{"formula": "Fe₂CoSn", "sg": "F4̄3m, No. 216", "xc": "DFT-PBEsol", "Debye temperature from elastic constants [K]": 386.9}
{"formula": "AgCuF₆", "sg": "P312, No. 149", "xc": "DFT-HSE06", "Debye temperature from elastic constants [K]": 416.6}
{"formula": "Sr₂Mg₃O₅", "sg": "Immm, No. 71", "xc": "DFT-PBEsol", "Debye temperature from elastic constants [K]": 545.2}
{"formula": "Ta₂VGeSi₅", "sg": "C2, No. 5", "xc": "DFT-PBEsol", "Debye temperature from elastic constants [K]": 569.7}
{"formula": "CaMg₃Se₄", "sg": "Cm, No. 8", "xc": "MACE-MPA-0 (machine-learned potential)", "Debye temperature from elastic constants [K]": 212.4}
{"formula": "MgCdZn4Te6", "sg": "P3m1", "xc": "DFT-PBEsol", "Debye temperature from elastic constants [K]": 200.9}
{"formula": "PbTa₂O₆", "sg": "C2/m, No. 12", "xc": "SevenNet-l3i5 (machine-learned potential)", "Debye temperature from elastic constants [K]": 311.6}
{"formula": "CaZrP₂", "sg": "R3̄m, No. 166", "xc": "DFT-PBEsol", "Debye temperature from elastic constants [K]": 455.3}
{"formula": "BaAsO₃", "sg": "Fm3̄m, No. 225", "xc": "vdW-DF2", "Debye temperature from elastic constants [K]": 424.7}
{"formula": "CaAg2Te2", "sg": "P-3m1", "xc": "DFT-r2SCAN", "Debye temperature from elastic constants [K]": 178.2}
{"formula": "BaPtGa₂", "sg": "R3̄m, No. 166", "xc": "DFT-PBEsol", "Debye temperature from elastic constants [K]": 215.4}
{"formula": "TaVMoIr", "sg": "F4̄3m, No. 216", "xc": "DFT-PBEsol", "Debye temperature from elastic constants [K]": 377.1}
{"formula": "TlZrS₂Cl", "sg": "P2₁/m, No. 11", "xc": "PET-OMat-S (machine-learned potential)", "Debye temperature from elastic constants [K]": 189.2}
{"formula": "IrCu₂", "sg": "C2/m, No. 12", "xc": "DFT-PBEsol", "Debye temperature from elastic constants [K]": 320.0}
{"formula": "Cs2Pb2I5Br", "sg": "Amm2", "xc": "PET-OMat-S (machine-learned potential)", "Debye temperature from elastic constants [K]": 99.58}
{"formula": "CdHg2Zn2S5", "sg": "R3m", "xc": "DFT-PBEsol", "Debye temperature from elastic constants [K]": 222.2}
{"formula": "LaPdO4", "sg": "P-1", "xc": "DFT-PBEsol", "Debye temperature from elastic constants [K]": 330.3}
{"formula": "KLaS₂", "sg": "P6₃/mmc, No. 194", "xc": "BEEF-vdW", "Debye temperature from elastic constants [K]": 268.7}
{"formula": "Ba₂CaSnSe₂S₂", "sg": "P2/m, No. 10", "xc": "PET-MAD-S 1.6 (machine-learned potential)", "Debye temperature from elastic constants [K]": 266.5}
{"formula": "TiCu₂", "sg": "P6/mmm, No. 191", "xc": "DFT-r2SCAN", "Debye temperature from elastic constants [K]": 410.2}
{"formula": "MgGa2O4", "sg": "Cmcm", "xc": "DFT-PBEsol", "Debye temperature from elastic constants [K]": 620.5}
{"formula": "Ag2ZnI4", "sg": "P-42m", "xc": "GFN1-xTB (tight binding)", "Debye temperature from elastic constants [K]": 118.3}
{"formula": "ordered Cd₀.₂₅Zn₀.₇₅Se₀.₂₅Te₀.₇₅", "sg": "R3m, No. 160", "xc": "N12", "Debye temperature from elastic constants [K]": 214.7}
{"formula": "VMnZn", "sg": "I4mm, No. 107", "xc": "DFT-HSE06", "Debye temperature from elastic constants [K]": 534.9}